DFT results

| compound | symmetry | theory | bulk modulus K [GPa] |
|---|---|---|---|
| sodium calcium ruthenium oxide (NaCa3RuO6) | R-3c | DFT (r2SCAN) | 113 |